DFT-PBEsol gives the band of the Si-H stretch of SiH bonded to three Si (one mode per cell) at the reacting site after the step SiH2Cl2(g) → SiHCl2* + H* (at the two atoms of one dimer (bare Si and bare Si)) on clean Si(001)-2×1 (2.4 nm² cell) (remark: not checked against measurements; the product may have lower forms; rough, from few k-points) a total in-plane IR intensity per cell (both components added) of 6.9 km/mol.

DFT-PBEsol gives the band of the O-H stretch of hydrogen-bonded OH bonded to Si (the lower in wavenumber of 2 such; one mode per cell) at the reacting site before the step O-Hf(C5H5)(NMe2)2* → O-HfH(C5H5)(NMe2)* + MeN=CH2 (earlier: HfCp(NMe2)3 binds at O-H and loses NMe2 as HNMe2) on α-cristobalite SiO2(101) with 4.9 single silanols per nm² (1.6 nm² cell) (remark: not checked against measurements; rough, from few k-points) a total in-plane IR intensity per cell (both components added) of 1600 km/mol.